DFT results

r²SCAN+U predicts that Ni₂Ge₃O₈ (space group No. 12) has an atomic volume of 10.2 Å^3/atom.